Simulation summary

DFT (r2SCAN) predicts that an O atom (bonded to 3 Ga; 3.03 Å from the defect) at interstitial H (charge -1; as H on metal; nearest metals Ga at 1.6 Å, Ga at 2.3 Å, Ga at 2.6 Å, Ga at 3.0 Å and Ga at 3.2 Å) in amorphous Ga-Zn oxide (Ga:Zn = 5:1) (remark: not checked against measurements; a learned potential made the glass; usually not the lowest form at this charge; without the cell's charged background, about 0.2 eV higher per unit of positive charge; with the core hole its sign may differ) has an initial-state O 1s core-level binding energy shift relative to the O average in the defect-free film of -0.03 eV and a ΔEB(O 1s, initial state) with respect to the same site in the defect-free cell of -0.35 eV.
DFT (r2SCAN) predicts that an O atom (bonded to 4 Zn; 2.57 Å from the defect) at interstitial H (charge -1; as a hydroxyl; nearest metals Zn at 2.3 Å, Zn at 2.4 Å, Ga at 2.7 Å, Zn at 2.9 Å and Ga at 3.0 Å) in amorphous In-Ga-Zn-O (In:Ga:Zn = 2:1:3) (remark: not checked against measurements; a learned potential made the glass; it may ionize in a larger cell; metals trap two of the electrons, and in HSE06 such forms are almost never as stable as charge +1; without the cell's charged background, about 0.2 eV higher per unit of positive charge; with the core hole its sign may differ) has an initial-state O 1s core-level binding energy shift relative to the O average in the defect-free film of -0.61 eV and a ΔEB(O 1s, initial state) with respect to the same site in the defect-free cell of -0.46 eV.
DFT (r2SCAN) gives an O atom (bonded to 1 In and 2 Ga; to 2 In and 2 Ga without the defect; 1.74 Å from the defect) at interstitial H (charge -1; as a hydroxyl; nearest metals In at 2.4 Å, Ga at 2.4 Å, In at 2.6 Å, In at 2.6 Å and In at 3.1 Å) in amorphous indium gallium oxide with an atomic In:Ga ratio of 2:1 (remark: not checked against measurements; a learned potential made the glass; metals trap two of the electrons, and in HSE06 such forms are almost never as stable as charge +1; includes a lasting rearrangement of the glass; without the cell's charged background, about 0.2 eV higher per unit of positive charge; with the core hole its sign may differ) an initial-state O 1s core-level binding energy shift relative to the O average in the defect-free film of 0.38 eV and a ΔEB(O 1s, initial state) with respect to the same site in the defect-free cell of -0.03 eV.
DFT (r2SCAN) predicts that an O atom (bonded to 1 In and 2 Ga; 3.17 Å from the defect) at an O vacancy holding two H (charge +2; as one H on metal and a hydroxyl; the missing O was bonded to 1 In and 2 Zn; nearest metals Zn at 1.9 Å, Zn at 2.0 Å, In at 2.1 Å, In at 3.3 Å and Ga at 3.4 Å) in amorphous In-Ga-Zn-O (In:Ga:Zn = 3:1:2) (remark: not checked against measurements; a learned potential made the glass; without the cell's charged background, about 0.2 eV higher per unit of positive charge; with the core hole its sign may differ) has an initial-state O 1s core-level binding energy shift relative to the O average in the defect-free film of 0.80 eV and a ΔEB(O 1s, initial state) with respect to the same site in the defect-free cell of 0.05 eV.
DFT (r2SCAN) predicts that an O atom (bonded to 1 In and 2 Ga; 3.95 Å from the defect) at interstitial H (charge +1; as a hydroxyl; nearest metals Ga at 2.3 Å, In at 2.5 Å, In at 2.5 Å, Ga at 2.6 Å and Ga at 2.8 Å) in amorphous In-Ga-Zn-O (In:Ga:Zn = 1:4:1) (remark: not checked against measurements; a learned potential made the glass; without the cell's charged background, about 0.2 eV higher per unit of positive charge; with the core hole its sign may differ) has an initial-state O 1s core-level binding energy shift relative to the O average in the defect-free film of -0.28 eV and a ΔEB(O 1s, initial state) with respect to the same site in the defect-free cell of 0.14 eV.
DFT (r2SCAN) predicts that an O atom (bonded to 2 Ga and 1 Zn; 3.74 Å from the defect) at interstitial H (charge -1; as a hydroxyl; nearest metals Zn at 2.4 Å, Zn at 2.4 Å, Zn at 2.6 Å, Zn at 2.7 Å and Zn at 3.2 Å) in amorphous gallium zinc oxide with an atomic Ga:Zn ratio of 1:1 (remark: not checked against measurements; a learned potential made the glass; metals trap two of the electrons; includes a lasting rearrangement of the glass; without the cell's charged background, about 0.2 eV higher per unit of positive charge; with the core hole its sign may differ) has an initial-state O 1s core-level binding energy shift relative to the O average in the defect-free film of -0.58 eV and a ΔEB(O 1s, initial state) with respect to the same site in the defect-free cell of -0.21 eV.
DFT (r2SCAN) predicts that an O atom (bonded to 2 In and 1 Ga; 3.21 Å from the defect) at an O vacancy (charge 0; the missing O was bonded to 3 In and 1 Ga; nearest metals Ga at 1.7 Å, In at 1.9 Å, In at 2.4 Å, In at 2.9 Å and In at 3.5 Å) in amorphous In-Ga-Zn oxide (In:Ga:Zn = 10:1:1) (remark: not checked against measurements; a learned potential made the glass; with the core hole its sign may differ) has an initial-state O 1s core-level binding energy shift relative to the O average in the defect-free film of 0.08 eV and a ΔEB(O 1s, initial state) with respect to the same site in the defect-free cell of -0.20 eV.
DFT (r2SCAN) predicts that an O atom (bonded to 3 Ga; to 2 Ga without the defect; 3.90 Å from the defect) at interstitial H (charge -1; as a hydroxyl; nearest metals Ga at 2.2 Å, Ga at 2.3 Å, In at 2.7 Å, Ga at 3.3 Å and Ga at 3.6 Å) in amorphous indium gallium oxide with an atomic In:Ga ratio of 1:5 (remark: not checked against measurements; a learned potential made the glass; the structure isn't a minimum in HSE06; it may ionize in a larger cell; metals trap two of the electrons, and in HSE06 such forms are almost never as stable as charge +1; without the cell's charged background, about 0.2 eV higher per unit of positive charge; with the core hole its sign may differ) has an initial-state O 1s core-level binding energy shift relative to the O average in the defect-free film of -0.47 eV and a ΔEB(O 1s, initial state) with respect to the same site in the defect-free cell of 0.53 eV.
DFT (r2SCAN) predicts that an O atom (bonded to 1 In and 3 Zn; 3.52 Å from the defect) at an O vacancy holding one H (charge -1; as H on metal; the missing O was bonded to 2 In and 2 Zn; nearest metals Zn at 1.9 Å, In at 2.1 Å, Zn at 2.4 Å, In at 2.5 Å and Zn at 2.9 Å) in amorphous indium zinc oxide with an atomic In:Zn ratio of 1:2 (remark: not checked against measurements; a learned potential made the glass; it may ionize in a larger cell; metals trap two of the electrons, and in HSE06 such forms are almost never as stable as charge +1; includes a lasting rearrangement of the glass; without the cell's charged background, about 0.2 eV higher per unit of positive charge; with the core hole its sign may differ) has an initial-state O 1s core-level binding energy shift relative to the O average in the defect-free film of -0.24 eV and a ΔEB(O 1s, initial state) with respect to the same site in the defect-free cell of -0.17 eV.
DFT (r2SCAN) predicts that an O atom (bonded to 1 In and 3 Zn; 3.46 Å from the defect) at an O vacancy with one H 2.3 Å away (charge -1; as H on metal; the missing O was bonded to 1 Ga and 3 Zn; the metals nearest to the vacant site are Ga at 1.5 Å, Zn at 1.7 Å, Zn at 1.7 Å, Zn at 2.6 Å and In at 3.4 Å) in amorphous In-Ga-Zn oxide (In:Ga:Zn = 1:3:6) (remark: not checked against measurements; a learned potential made the glass; metals trap two of the electrons, and in HSE06 such forms are almost never as stable as charge +1; without the cell's charged background, about 0.2 eV higher per unit of positive charge; with the core hole its sign may differ) has an initial-state O 1s core-level binding energy shift relative to the O average in the defect-free film of -0.31 eV and a ΔEB(O 1s, initial state) with respect to the same site in the defect-free cell of -0.01 eV.
DFT (r2SCAN) predicts that an O atom (bonded to 1 In and 3 Zn; 3.91 Å from the defect) at interstitial H (charge +1; as a hydroxyl; nearest metals Zn at 2.3 Å, Zn at 2.4 Å, Zn at 2.6 Å, Zn at 2.7 Å and Zn at 2.8 Å) in amorphous In-Zn oxide (In:Zn = 1:5) (remark: not checked against measurements; a learned potential made the glass; includes a lasting rearrangement of the glass; without the cell's charged background, about 0.2 eV higher per unit of positive charge; with the core hole its sign may differ) has an initial-state O 1s core-level binding energy shift relative to the O average in the defect-free film of 0.09 eV and a ΔEB(O 1s, initial state) with respect to the same site in the defect-free cell of 0.01 eV.
DFT (r2SCAN) gives an O atom (bonded to 2 In and 2 Zn; 2.64 Å from the defect) at interstitial H (charge -1; as H on metal; nearest metals Zn at 1.8 Å, In at 1.9 Å, Zn at 2.3 Å, Zn at 2.9 Å and In at 3.5 Å) in amorphous indium zinc oxide with an atomic In:Zn ratio of 2:1 (remark: not checked against measurements; a learned potential made the glass; usually not the lowest form at this charge; without the cell's charged background, about 0.2 eV higher per unit of positive charge; with the core hole its sign may differ) an initial-state O 1s core-level binding energy shift relative to the O average in the defect-free film of 0.38 eV and a ΔEB(O 1s, initial state) with respect to the same site in the defect-free cell of 0.05 eV.
DFT (r2SCAN) gives an O atom (bonded to 1 Ga and 3 Zn; 3.72 Å from the defect) at interstitial H (charge +1; as a hydroxyl; nearest metals Zn at 2.3 Å, Zn at 2.5 Å, Ga at 2.6 Å, Zn at 2.8 Å and Ga at 2.9 Å) in amorphous Ga-Zn oxide (Ga:Zn = 1:2) (remark: not checked against measurements; a learned potential made the glass; includes a lasting rearrangement of the glass; without the cell's charged background, about 0.2 eV higher per unit of positive charge; with the core hole its sign may differ) an initial-state O 1s core-level binding energy shift relative to the O average in the defect-free film of 0.23 eV and a ΔEB(O 1s, initial state) with respect to the same site in the defect-free cell of -0.20 eV.
DFT (r2SCAN) gives an O atom (bonded to 1 In and 2 Ga; 3.57 Å from the defect) at an O vacancy (charge +2; the missing O was bonded to 3 Ga; nearest metals Ga at 2.1 Å, Ga at 2.4 Å, Ga at 2.5 Å, In at 3.2 Å and Ga at 3.3 Å) in amorphous indium gallium oxide with an atomic In:Ga ratio of 1:2 (remark: not checked against measurements; a learned potential made the glass; without the cell's charged background, about 0.2 eV higher per unit of positive charge; with the core hole its sign may differ) an initial-state O 1s core-level binding energy shift relative to the O average in the defect-free film of 0.41 eV and a ΔEB(O 1s, initial state) with respect to the same site in the defect-free cell of 0.35 eV.
DFT (r2SCAN) gives an O atom (bonded to 4 Zn; 3.43 Å from the defect) at interstitial H (charge +1; as a hydroxyl; nearest metals Zn at 2.4 Å, Zn at 2.4 Å, Zn at 2.5 Å, Zn at 2.5 Å and Zn at 2.7 Å) in amorphous gallium zinc oxide with an atomic Ga:Zn ratio of 1:5 (remark: not checked against measurements; a learned potential made the glass; without the cell's charged background, about 0.2 eV higher per unit of positive charge; with the core hole its sign may differ) an initial-state O 1s core-level binding energy shift relative to the O average in the defect-free film of -0.11 eV and a ΔEB(O 1s, initial state) with respect to the same site in the defect-free cell of 0.13 eV.
DFT (r2SCAN) gives an O atom (bonded to 2 In and 1 Zn; 2.94 Å from the defect) at an O vacancy holding two H (charge 0; as two H on metals; the missing O was bonded to 2 In, 1 Ga and 1 Zn; nearest metals Zn at 2.1 Å, In at 2.2 Å, Ga at 2.3 Å, In at 2.4 Å and In at 3.3 Å) in amorphous In-Ga-Zn-O (In:Ga:Zn = 1:2:1) (remark: not checked against measurements; a learned potential made the glass; with the core hole its sign may differ) an initial-state O 1s core-level binding energy shift relative to the O average in the defect-free film of -0.59 eV and a ΔEB(O 1s, initial state) with respect to the same site in the defect-free cell of 0.06 eV.
DFT (r2SCAN) gives an O atom (bonded to 2 In and 2 Ga; to 1 In and 2 Ga without the defect; 2.90 Å from the defect) at interstitial H (charge -1; as a hydroxyl; nearest metals Ga at 2.4 Å, Ga at 2.6 Å, Ga at 2.6 Å, In at 2.7 Å and In at 3.4 Å) in amorphous indium gallium oxide with an atomic In:Ga ratio of 1:1 (remark: not checked against measurements; a learned potential made the glass; metals trap two of the electrons, and in HSE06 such forms are almost never as stable as charge +1; without the cell's charged background, about 0.2 eV higher per unit of positive charge; with the core hole its sign may differ) an initial-state O 1s core-level binding energy shift relative to the O average in the defect-free film of 0.34 eV and a ΔEB(O 1s, initial state) with respect to the same site in the defect-free cell of 0.73 eV.
DFT (r2SCAN) predicts that an O atom (bonded to 2 Ga and 1 Zn; 2.77 Å from the defect) at an O vacancy holding two H (charge +2; as one H on metal and a hydroxyl; the missing O was bonded to 2 Ga and 2 Zn; nearest metals Ga at 1.9 Å, Zn at 1.9 Å, Ga at 2.4 Å, Zn at 2.5 Å and Zn at 3.3 Å) in amorphous gallium zinc oxide with an atomic Ga:Zn ratio of 2:1 (remark: not checked against measurements; a learned potential made the glass; without the cell's charged background, about 0.2 eV higher per unit of positive charge; with the core hole its sign may differ) has an initial-state O 1s core-level binding energy shift relative to the O average in the defect-free film of -0.05 eV and a ΔEB(O 1s, initial state) with respect to the same site in the defect-free cell of -0.04 eV.
DFT (r2SCAN) gives an O atom (bonded to 2 In and 1 Zn; 2.79 Å from the defect) at an O vacancy with one H 2.1 Å away (charge -1; as H on metal; the missing O was bonded to 3 In and 1 Zn; the metals nearest to the vacant site are Zn at 1.7 Å, In at 1.7 Å, In at 2.1 Å, In at 2.6 Å and Zn at 3.6 Å) in amorphous In-Ga-Zn-O (In:Ga:Zn = 2:1:2) (remark: not checked against measurements; a learned potential made the glass; it may ionize in a larger cell; metals trap two of the electrons, and in HSE06 such forms are almost never as stable as charge +1; without the cell's charged background, about 0.2 eV higher per unit of positive charge; with the core hole its sign may differ) an initial-state O 1s core-level binding energy shift relative to the O average in the defect-free film of -0.31 eV and a ΔEB(O 1s, initial state) with respect to the same site in the defect-free cell of -0.01 eV.
DFT (r2SCAN) gives an O atom (bonded to 2 In, 1 Ga and 1 Zn; 3.66 Å from the defect) at an O vacancy holding one H (charge -1; as H on metal; the missing O was bonded to 2 In, 1 Ga and 1 Zn; nearest metals Zn at 2.0 Å, In at 2.2 Å, In at 2.3 Å, Ga at 2.5 Å and Ga at 3.3 Å) in amorphous In-Ga-Zn oxide (In:Ga:Zn = 4:1:1) (remark: not checked against measurements; a learned potential made the glass; it may ionize in a larger cell; metals trap two of the electrons, and in HSE06 such forms are almost never as stable as charge +1; without the cell's charged background, about 0.2 eV higher per unit of positive charge; with the core hole its sign may differ) an initial-state O 1s core-level binding energy shift relative to the O average in the defect-free film of 0.47 eV and a ΔEB(O 1s, initial state) with respect to the same site in the defect-free cell of -0.17 eV.
DFT (r2SCAN) predicts that an O atom (bonded to 1 In and 2 Zn; to 2 In and 1 Zn without the defect; 3.78 Å from the defect) at interstitial H (charge +1; as a hydroxyl; nearest metals Zn at 2.4 Å, Zn at 2.4 Å, Zn at 2.5 Å, In at 2.7 Å and Zn at 2.8 Å) in amorphous In-Ga-Zn oxide (In:Ga:Zn = 1:1:2) (remark: not checked against measurements; a learned potential made the glass; includes a lasting rearrangement of the glass; without the cell's charged background, about 0.2 eV higher per unit of positive charge; with the core hole its sign may differ) has an initial-state O 1s core-level binding energy shift relative to the O average in the defect-free film of -0.85 eV and a ΔEB(O 1s, initial state) with respect to the same site in the defect-free cell of -0.01 eV.
DFT (r2SCAN) gives an O atom (bonded to 2 In and 3 Zn; to 2 In and 2 Zn without the defect; 2.80 Å from the defect) at interstitial H (charge -1; as a hydroxyl; nearest metals In at 2.4 Å, In at 2.5 Å, Zn at 2.6 Å, Zn at 2.8 Å and In at 3.0 Å) in amorphous In-Zn oxide (In:Zn = 1:3) (remark: not checked against measurements; a learned potential made the glass; it may ionize in a larger cell; metals trap two of the electrons, and in HSE06 such forms are almost never as stable as charge +1; without the cell's charged background, about 0.2 eV higher per unit of positive charge; with the core hole its sign may differ) an initial-state O 1s core-level binding energy shift relative to the O average in the defect-free film of -0.23 eV and a ΔEB(O 1s, initial state) with respect to the same site in the defect-free cell of -0.01 eV.
DFT (r2SCAN) gives an O atom (bonded to 3 In and 1 Zn; 3.17 Å from the defect) at an O vacancy holding two H (charge +2; as one H on metal and a hydroxyl; the missing O was bonded to 3 In and 1 Zn; nearest metals Zn at 1.8 Å, In at 2.2 Å, In at 2.3 Å, In at 2.8 Å and In at 3.0 Å) in amorphous indium zinc oxide with an atomic In:Zn ratio of 1:1 (remark: not checked against measurements; a learned potential made the glass; without the cell's charged background, about 0.2 eV higher per unit of positive charge; with the core hole its sign may differ) an initial-state O 1s core-level binding energy shift relative to the O average in the defect-free film of 0.54 eV and a ΔEB(O 1s, initial state) with respect to the same site in the defect-free cell of 0.11 eV.
DFT (r2SCAN) gives an O atom (bonded to 2 In and 1 Ga; 3.97 Å from the defect) at an O vacancy holding two H (charge 0; as two H on metals; the missing O was bonded to 1 In, 1 Ga and 1 Zn; nearest metals Ga at 1.7 Å, Zn at 2.0 Å, In at 2.6 Å, Zn at 3.0 Å and In at 3.6 Å) in reduced-density amorphous InGaZnO4 (ρ = 5.24 g cm⁻³) (remark: not checked against measurements; a learned potential made the glass; includes a lasting rearrangement of the glass; with the core hole its sign may differ) an initial-state O 1s core-level binding energy shift relative to the O average in the defect-free film of 0.04 eV and a ΔEB(O 1s, initial state) with respect to the same site in the defect-free cell of 0.27 eV.